Calculated properties

crystal, case, method, remark, "⟨E_ads⟩ per F, reference HF(g) − ½ H2(g), negative if exothermic [eV]"
a layer of atomic F on the Pd(111) surface, 5.0 F atoms/nm², r²SCAN+rVV10 on rescaled rev-vdW-DF2 geometries, the same calculation in rev-vdW-DF2 missed its lab check on pure metals, 0.34